Computed values

compound, symmetry, theory, remark, formation energy referenced to the I-4 phases of NaBaAgSnS4 and NaBaAgSnTe4 [meV/atom]
AgBaNaS2SnTe2, No. 5, HSE06 hybrid DFT, doubtful: it includes the strain energy of another functional's geometry, 18.33